DFT results

[HSE06] BaMg₂ZnGa (I4mm, #107): computed band gap = 0.00 eV
[PBEsol] GaAl₂As₃ (C222₁, #20), on the lattice of GaAl2P3: computed band gap = 1.12 eV
[PBEsol+DMFT] V₃CN₂ (Ima2, #46), on the lattice of Ta3CN2: computed band gap = 0.00 eV
[LDA] Si3Ge7 (R3m): computed band gap = 0.35 eV
[HSE06] Ga₂Al₂N₃As (Cmm2, #35): computed band gap = 0.30 eV
[LDA] Cs₂HgIBr₃ (Immm, #71): computed band gap = 0.48 eV
[rVV10] K4SSe (C2/m): computed band gap = 1.43 eV
[DD-r²SCANH+SOC] ordered In₀.₇₅Al₀.₂₅Sb₀.₅As₀.₅ (C2, #5): computed band gap = 0.69 eV
[r2SCAN] CsRb₂ReO₄ (I4̄, #82), +0.8% biaxial strain in the (001) plane: computed band gap = 2.42 eV
[HSE06] InAuSn (F-43m), on the lattice of InNiSn: computed band gap = 0.00 eV
[r²SCAN+D3(BJ)-ATM] SrZnOTe (P6₃mc, #186), +1.5% biaxial strain in the (10-10) plane: computed band gap = 2.28 eV
[optB88-vdW] ordered NaIn₀.₅Ga₀.₅H₂ (Amm2, #38), +2.4% uniaxial strain along [001], other dimensions held: computed band gap = 0.73 eV